First-principles data

With ωB97X-D3(BJ), we obtain for the reactant complex of the gas-phase protolysis Ga(CH3)(NH2)2 + NH3 → Ga(NH2)3 + CH4 (singlet) a r(H–C) for the bond made in the reaction of 3.29 Å and a Mayer bond order (MBO) of the H–C bond created during the reaction of 0.00.
Calculations on the product complex of the gas-phase protolysis Rh(EtCp)(chd) + HBr → Rh(chd)Br + EtCpH (singlet; EtCpH: 1-ethylcyclopentadiene, chd: 1,3-cyclohexadiene) with ωB97X-D3(BJ) yield a r(H–C) for the bond made in the reaction of 1.10 Å and a Mayer bond order (MBO) of the H–C bond created during the reaction of 0.93.